Computed values

compound & symmetry & system & theory & remark & result \\
\hline
Ga7InCu8O16 & P1 & (-111) face & r2SCAN & may be polar & E_surf 0.8 J/m2 \\
In2Au2Sr & P4/nmm & - & r2SCAN & - & ΔHf -0.6 eV per atom \\
La5SbTe4 & I4/mmm & (001) surface & r²SCAN+rVV10 & - & electron work function 2.8 eV \\
orthorhombic perovskite cadmium hafnate & - & (010) face & r2SCAN & - & E_surf 1.3 J/m2 \\